Simulation summary

SevenNet-l3i5+D3(BJ) (machine-learned potential) predicts that monoclinic ZnCu2GeS2Te2 (C2) (+1.2% biaxial strain in the (001) plane) has an E_strain of 1.563 meV/atom and an average in-plane normal stress (+ tensile, − compressive) of 0.928 GPa.

r2SCAN+D3(BJ) gives monoclinic GaCuTe2 (Pm) (+1.6% biaxial strain in the (001) plane, other dimensions held) an E_strain of 3.602 meV/atom and an average in-plane normal stress (+ tensile, − compressive) of 1.464 GPa.

GGA-PBEsol gives monoclinic Bi2Ba2O7 (C2/m) (-3.6% biaxial strain in the (010) plane) an E_strain of 11.02 meV/atom and an average in-plane normal stress (+ tensile, − compressive) of -2.233 GPa.

rVV10 gives NbTiMoS6 (P3m1) (-2% biaxial strain in the (0001) plane) an E_strain of 11.27 meV/atom and an average in-plane normal stress (+ tensile, − compressive) of -4.790 GPa.

PET-OMat-S (machine-learned potential) gives TaMn2Ga (P4/mmm) (+2.4% biaxial strain in the (001) plane) an E_strain of 11.47 meV/atom and an average in-plane normal stress (+ tensile, − compressive) of 5.144 GPa.

PET-OMAD-S (machine-learned potential) gives hexagonal PdLa2As2 (P63/mmc) (+3% biaxial strain in the (0001) plane, other dimensions held) an E_strain of 27.28 meV/atom and an average in-plane normal stress (+ tensile, − compressive) of 5.669 GPa.

GGA-PBEsol gives tetragonal Pd3Sc2Y (P4/mmm) (+0.8% biaxial strain in the (001) plane) (remark: doubtful) an E_strain of 1.365 meV/atom.

PET-OMAD-S+D3(BJ) (machine-learned potential) gives Ga8TeSe4S3 (P3m1) (-1.6% biaxial strain in the (0001) plane) an E_strain of 4.498 meV/atom and an average in-plane normal stress (+ tensile, − compressive) of -2.084 GPa.

r²SCAN predicts that monoclinic HfAg2Rb2Te4 (C2/m) (+1% biaxial strain in the (001) plane) has an E_strain of 1.266 meV/atom and an average in-plane normal stress (+ tensile, − compressive) of 0.641 GPa.

r2SCAN+rVV10 gives α-As (-1.2% biaxial strain in the (0001) plane) an E_strain of 2.316 meV/atom and an average in-plane normal stress (+ tensile, − compressive) of -1.165 GPa.

PET-MAD-S 1.6 (machine-learned potential) gives Ca2SnO4 (Pbam) (+2% biaxial strain in the (100) plane) an E_strain of 7.903 meV/atom and an average in-plane normal stress (+ tensile, − compressive) of 4.753 GPa.

rev-vdW-DF2 predicts that trigonal MoWSn2S8 (P3m1) (-1% uniaxial strain along [1-100]) (remark: doubtful: the cells may differ in a second way, such as a distortion that only some of them made, so their differences needn't come from the stated change) has an E_strain of 0.676 meV/atom.

MACE-MPA-0 (machine-learned potential) predicts that TiNb2TaC4 (P2/m) (+3.6% shear strain between [100] and [010]) has an E_strain of 8.885 meV/atom and a shear stress of 7.155 GPa.

GGA-PBEsol predicts that tetragonal Rh4ZrY3 (P4/mmm) (+1% biaxial strain in the (001) plane) (remark: doubtful) has an E_strain of 2.593 meV/atom.

PET-OMat-S (machine-learned potential) predicts that tetragonal ScSbS (P4/nmm) (+4.5% uniaxial strain along [001]) has an E_strain of 16.43 meV/atom and a uniaxial stress (tension positive) of 5.280 GPa.

PET-OMat-S (machine-learned potential) gives orthorhombic Al4SrBaGe4 (Cmmm) (+1.5% shear strain between [100] and [001]) (remark: doubtful: it relaxed to a cell whose proportions differ from the given one's by over 8%) an E_strain of 0.371 meV/atom and a shear stress of 0.354 GPa.

PET-OMat-S (machine-learned potential) predicts that In2Al6AsPSb6 (Cm) (-1.5% biaxial strain in the (001) plane) has an E_strain of 4.588 meV/atom and an average in-plane normal stress (+ tensile, − compressive) of -1.674 GPa.

SevenNet-0 (machine-learned potential) gives tetragonal Ti4O5 (I4/m) (-2% biaxial strain in the (001) plane) an E_strain of 7.807 meV/atom and an average in-plane normal stress (+ tensile, − compressive) of -6.203 GPa.

PET-OMat-S (machine-learned potential) predicts that scheelite-type TcKO4 (I41/a) (+1.6% biaxial strain in the (001) plane, other dimensions held) has an E_strain of 1.205 meV/atom and an average in-plane normal stress (+ tensile, − compressive) of 0.634 GPa.

MEAM (force field) predicts that L10 NiPt (P4/mmm) (+4.5% shear strain between [001] and [100]) has an E_strain of 9.012 meV/atom and a shear stress of 4.946 GPa.

PET-OMat-S (machine-learned potential) predicts that orthorhombic Al4Co2TaTi (Pmm2) (-0.75% biaxial strain in the (010) plane) has an E_strain of 1.201 meV/atom and an average in-plane normal stress (+ tensile, − compressive) of -1.835 GPa.

GGA-PBEsol predicts that monoclinic PtCo2Fe3Mn2 (C2/m) (+3.6% uniaxial strain along [001], other dimensions held) (remark: doubtful) has an E_strain of 12.23 meV/atom.

r2SCAN+D3(BJ) gives orthorhombic SiSe2 (Ibam) (+1.5% biaxial strain in the (001) plane) an E_strain of 0.762 meV/atom and an average in-plane normal stress (+ tensile, − compressive) of 0.336 GPa.

rev-vdW-DF2 gives trigonal Ti2WS2Se4 (P3m1) (-3% biaxial strain in the (0001) plane) an E_strain of 23.04 meV/atom and an average in-plane normal stress (+ tensile, − compressive) of -6.007 GPa.

SevenNet-0 (machine-learned potential) gives corundum-type V2O3 (R-3c) (+3% uniaxial strain along [11-20]) an E_strain of 2.482 meV/atom and a uniaxial stress (tension positive) of 2.753 GPa.

MACE-MPA-0 (machine-learned potential) gives orthorhombic NiPdPtFe5 (Amm2) (+1% biaxial strain in the (001) plane) an E_strain of 0.871 meV/atom and an average in-plane normal stress (+ tensile, − compressive) of 1.013 GPa.

MACE-MPA-0 (machine-learned potential) predicts that orthorhombic Co5W (Cmmm) (+2.4% biaxial strain in the (001) plane) has an E_strain of 12.46 meV/atom and an average in-plane normal stress (+ tensile, − compressive) of 6.759 GPa.

CHGNet 0.3.0 (machine-learned potential) gives tetragonal Hf4Ba5O13 (I4/mmm) (+2% uniaxial strain along [001]) an E_strain of 3.280 meV/atom and a uniaxial stress (tension positive) of 3.241 GPa.

GGA-PBEsol predicts that trigonal ZnCdO2 (P3m1) (+1% uniaxial strain along [1-100]) has an E_strain of 0.283 meV/atom and a uniaxial stress (tension positive) of 0.723 GPa.

PET-OMAD-S (machine-learned potential) predicts that monoclinic Bi2AgS3Cl (P21/m) (+2% biaxial strain in the (001) plane) has an E_strain of 2.890 meV/atom and an average in-plane normal stress (+ tensile, − compressive) of 0.959 GPa.

MACE-MPA-0 (machine-learned potential) gives orthorhombic MoW5Ta (Fmm2) (-4.5% biaxial strain in the (001) plane, other dimensions held) an E_strain of 195.3 meV/atom and an average in-plane normal stress (+ tensile, − compressive) of -48.45 GPa.

OFR2 predicts that hcp Al (+1.6% uniaxial strain along [0001]) (remark: doubtful: the k-mesh, or the interpolation on it, may be too coarse) has an E_strain of 2.732 meV/atom and a uniaxial stress (tension positive) of 2.564 GPa.